{"compound": "Sr₃MnO₄", "space_group": "Pmn2₁", "method": "r2SCAN", "mass per unit volume [g/cm3]": 4.96, "signed distance to the hull of all other phases (positive above) [meV per atom]": 55, "cohesive energy (E_coh) [eV/atom]": 5.18}
{"compound": "MgFeAg2", "space_group": "Pmma", "method": "r2SCAN", "remark": "the magnetic order is undecided", "net spin moment [μB/atom]": 0.00}
{"compound": "YCoHfN₃", "space_group": "Pmmn", "method": "r2SCAN", "formation energy from the elements [eV/atom]": -1.22}
{"compound": "AgP₂ (silver diphosphide)", "space_group": "P2₁/c", "method": "G0W0 from r²SCAN", "minimum direct gap from r²SCAN-based G₀W₀ [eV]": 1.25, "ΔE_g (direct minus fundamental, G0W0 from r²SCAN) [eV]": 0.10}
{"compound": "Nb6BeSn", "space_group": "Pm-3", "system": "(321) surface", "method": "r2SCAN", "work function [eV]": 4.01}
{"compound": "ZrNbMn3Zn", "space_group": "P-3m1", "system": "double counting: fixed, bands: r2scan, kelvin: 600", "method": "r²SCAN+DMFT at 600 K with a fixed double counting, paramagnetic", "DMFT bandgap E_g in the PM phase [eV]": 0.0, "largest long-lived local moment of the paramagnet along a single axis from dynamical mean-field theory [Bohr magnetons]": 0.86, "max. local √⟨m_z²⟩ (DMFT) [Bohr magnetons]": 2.28}
{"compound": "CrAgGe₂", "space_group": "Cmmm", "method": "r2SCAN", "site magnetic moment (max.) [Bohr magnetons]": 3.18, "saturation magnetic polarisation J_s [T]": 0.01, "absolute spin polarisation at the Fermi level [%]": 3}
{"compound": "NaMoRe₂O₆", "space_group": "P-1", "method": "r2SCAN", "signed distance to the hull of all other phases (positive above) [meV per atom]": 53}
{"compound": "Fe₂Be", "space_group": "Cmcm", "method": "PBEsol", "bulk modulus B_0 [GPa]": 184}
{"compound": "Hf₃FeCo₂N", "space_group": "Fd-3m", "method": "r2SCAN", "mass per unit volume [g/cm3]": 12.20, "signed distance to the hull of all other phases (positive above) [meV per atom]": 26, "cohesive energy (E_coh) [eV/atom]": 6.20, "DOS at E_F [per eV per atom]": 0.46}
{"compound": "CoTiMoS₆", "space_group": "R-3m", "method": "r²SCAN+rVV10", "formation energy from the elements [eV/atom]": -0.94}
{"compound": "RbNa(NO₃)₂", "space_group": "Pc", "method": "r2SCAN", "formation energy from the elements [eV/atom]": -1.01}